First-principles data

Zn5AuAgMg5 (Pm); PBE (remark: doubtful); density of states within about 0.4 eV of the Fermi level: 0.321 states/eV per atom
ordered Cd0.5Zn0.5Te (R3m), (11-20) facet, 8.9-Å-thick slab; PBEsol; mean distance to the nearest neighbour: 2.638 Å; distance between the film's outermost nuclei: 7.425 Å; shortest distance between two atoms: 2.578 Å
InN, (10-10) facet, 9.3-Å-thick slab; PBE; electron affinity: 4.78 eV; vs observed: InN (P63mc): electron affinity = 5.8 eV (approximate value)
Cu2NiPt (Pmm2), (110) facet, 8.5-Å-thick slab; PBEsol; surface energy: 1.80 J/m²
Hf2S3O (P21), (001) facet, 19.7-Å-thick slab; PBE; mean distance to the nearest neighbour: 2.264 Å; distance between the film's outermost nuclei: 19.09 Å; shortest distance between two atoms: 1.977 Å
Zn2MgO3 (P63mc), Mn atom occupying a Zn lattice site (MnZn) (site 2 of 2), substitution level 1/12; PBE (remark: doubtful); substitution energy: 0.22 eV
Sn7S2Se5 (C2/m); PBE (remark: doubtful: it includes the strain energy of another functional's geometry); formation energy: -0.40 eV per atom
Hf2CoAuSn2 (R3m), (11-20) surface, 8.8 Å film; PBEsol; mean distance to the nearest neighbour: 2.560 Å; distance between the film's outermost nuclei: 7.189 Å; shortest distance between two atoms: 2.441 Å
B1 HfC, (110) facet, 4.9-Å-thick slab; PBE (remark: doubtful: it includes the strain energy of another functional's geometry); surface energy: 3.93 J/m²; vs observed: HfC (phase not stated): mean surface energy = 1.825 J/m² (1773 K, multiphase equilibrium)
Cs2HF (R-3m), (11-20) facet, 8.8-Å-thick slab; HSE06@PBE; electron affinity: 0.66 eV
Al2GaAsSb2 (Imm2), (100) facet, 6.4-Å-thick slab; PBE+D3(BJ); electron affinity: 4.87 eV
Ge2SbGaTe5 (P3m1), neutral Te vacancy (VTe) (next to 6 Ge), 36-atom cell, μi = μi(pure element); PET-MAD-S 1.6 (machine-learned potential) (remark: doubtful: it includes the strain energy of another functional's geometry); formation energy: 1.33 eV
MgLi2 (Cmcm), (100) facet, 9.8-Å-thick slab; BLYP; density of states within about 0.4 eV of the Fermi level: 0.517 states/eV per atom
AlBNSb (R3m), Zn substituting for Al, 1 in 7; PBEsol; density of states within about 0.4 eV of the Fermi level: 0.130 states/eV per atom
InAl3P2AsSb (Pmm2); GFN1-xTB (tight binding); highest zone-centre vibration of the computed cell: 432.3 cm⁻¹; energy of mixing from In4P2AsSb and Al4P2AsSb in the Pmm2 structure: -213.9 meV/atom
ordered Cd0.5Zn0.5S, slab cut parallel to the (11-20) plane, film thickness ~8 Å, plane indexed on the ordered lattice, Te replacing the outermost S atoms; r2SCAN; ionization energy: 6.09 eV